Computed values

gadolinium diboride, (11-20)-oriented film, thickness of about 8 Å, with substitution of the outermost Gd by Y by HISS -> WF 3.0 eV
TiIr4Al5 [P4/mmm, no. 123] by PBEsol -> incompressibility 200 GPa
SrYAu2Al2 [Pmn21] by MACE-MPA-0 (machine-learned potential) -> v_t (polycrystal) 1.840 km/s, elastic Debye temperature θ_D 217.3 K
KHfO3(001) surface [C2/c, no. 15], slab thickness = 8.3 Å by HSE06 -> ionization energy 6.4 eV
Mg6La2Ge3(10-10) surface [P-62m, no. 189], slab thickness = 7.1 Å by TM -> WF 3.7 eV
copper(II) tantalate(100) surface [P-1, no. 2], slab thickness = 7.3 Å by PBEsol+DMFT (remark: not the ground state) -> largest local d moment surviving at long times in the paramagnet 0.853 μB, largest instantaneous d-shell magnetic moment 0.942 μB
Ra2SrPtO6(110) surface [Fm-3m, no. 225], slab thickness = 12.1 Å by r2SCAN -> computed band gap E_g 0.0 eV
Nb6IrNi [Pm-3], Ag substituting for Ir, 1 in 4 by PBEsol -> density of states N(E) averaged over approximately E_F ± 0.4 eV 0.978 states/eV per atom
Fe3Al2 [Fdd2], (010) surface, 12.3 Å film by HISS (remark: doubtful: the cells may differ in a second way, such as a distortion that only some of them made, so their differences needn't come from the stated change) -> net magnetic moment μ 1.5 μ_B/atom
TaNb2WP4 [Pmm2, no. 25], neutral Nb-on-W antisite defect (Nb_W), 32-atom supercell by PBEsol -> density of states N(E) averaged over approximately E_F ± 0.4 eV 0.313 states/eV per atom
Rb2PdF3Cl(110) surface [Amm2, no. 38], slab thickness = 3.5 Å by r2SCAN+SOC (remark: doubtful: it includes the strain energy of another functional's geometry) -> surface energy 0.2 J m-2
wurtz-stannite Cu2FeSiS4, Ge substitutional on Si (Ge_Si), 1 out of 4 by r2SCAN+rVV10 -> substitutional energy 0.9 eV
Hf2MnRh [P4/mmm, no. 123] by HSE06 -> density of states N(E) averaged over approximately E_F ± 0.4 eV 0.206 states/eV per atom
Hf2Sn2S7Se [P3m1, no. 156], Pb substitutional on Sn (Pb_Sn) (next to 6 S), 1 out of 6 by HSE06+D3(BJ) -> computed max. energy gap near E_F 1.145 eV, computed energy gap between occupied and unoccupied states 1.145 eV
Fe4PdNi5(110) surface [Pmmm, no. 47], slab thickness = 8.2 Å by HSE06 -> WF 4.6 eV
Co4Fe3Ni [P-4m2, no. 115] by HSE06 -> net magnetic moment μ 2.1 μ_B/atom
HfNbSn(001) surface [I4/mmm, no. 139], slab thickness = 15.2 Å by LDA (remark: doubtful: it includes the strain energy of another functional's geometry) -> surface energy 1.3 J m-2
CdZn3S2Se2 [Cm] by SOGGA -> hole conductivity effective mass (directional harmonic mean) 0.263 mₑ
MgYbGa4(11-20) surface [P-6m2, no. 187], slab thickness = 4.4 Å by HSE12s -> computed band gap E_g 0.0 eV
MoV4SSe9 [R3m], neutral V vacancy (site 4 of 4), 45-atom cell by HSE06+D3(BJ) -> total spin moment per cell 7 μB, largest local spin magnetic moment μ_spin 1.342 μB
La2NTe [Cccm, no. 66], neutral N self-interstitial (N_i), 32-atom cell, μ_i = μ_i(pure element) by PET-OMAD-S (machine-learned potential) -> E_form -1.6 eV
LaPdIn4 [Cmcm], (110) surface, 4.4 Å film by HISS -> computed band gap E_g 0.0 eV
Na2TlAs [P2_1/m, no. 11], neutral interstitial H (H_i), 32-atom supercell by r2SCAN -> displacement d_max of the most displaced host atom 0.215 Å
CaCu8As4 [I4/m], (101) surface, 3.6 Å film by optPBE-vdW -> density of states N(E) averaged over approximately E_F ± 0.2 eV 0.563 states/eV per atom